Al2Au3Zr2 (C2/m) | r2SCAN | ε_1 at 633 nm: 1.6 | Im(ε) at 633 nm: 24
ordered SrGa3.5Al0.5 (P-4m2) | r2SCAN | ε_1 at 633 nm: 5.6 | Im(ε) at 633 nm: 31
Pd3Y4Si (Pmm2) | r2SCAN | ε_1 at 633 nm: -2.8 | Im(ε) at 633 nm: 15
BiIn4Au3Sr2 (P-4m2) | r2SCAN | ε_1 at 633 nm: -6.9 | Im(ε) at 633 nm: 16
RhMoV (P4/nmm) | r2SCAN | ε_1 at 633 nm: 0.80 | Im(ε) at 633 nm: 40
Zn2AuAg8 (C2/m) | r2SCAN | ε_1 at 633 nm: -19 | Im(ε) at 633 nm: 2.8
AuAl7 (Fm-3m) | r2SCAN | ε_1 at 633 nm: -37 | Im(ε) at 633 nm: 33
Al3PdHf3 (Cmcm) | r2SCAN | ε_1 at 633 nm: -0.79 | Im(ε) at 633 nm: 16
Ga2Y3Ge3 (I4cm) | r2SCAN | ε_1 at 633 nm: -0.54 | Im(ε) at 633 nm: 24
ordered LaNiGe0.5Si0.5 (P4mm) | r2SCAN | ε_1 at 633 nm: 0.81 | Im(ε) at 633 nm: 17
SnZnMg2Sr (I4mm) | r2SCAN | ε_1 at 633 nm: -7.8 | Im(ε) at 633 nm: 26
Au2CuLa8 (C2/m) | r2SCAN | ε_1 at 633 nm: -13 | Im(ε) at 633 nm: 23
AuAg3La (I4mm) | r2SCAN | ε_1 at 633 nm: -9.0 | Im(ε) at 633 nm: 12
ordered Ta0.8Nb0.2Mo (P4/mmm) | r2SCAN | ε_1 at 633 nm: -3.1 | Im(ε) at 633 nm: 17
ZnScGe2 (I4/mmm) | r2SCAN | ε_1 at 633 nm: 2.7 | Im(ε) at 633 nm: 25
IrRuO4 (Cmmm) | r2SCAN | ε_1 at 633 nm: -1.7 | Im(ε) at 633 nm: 6.2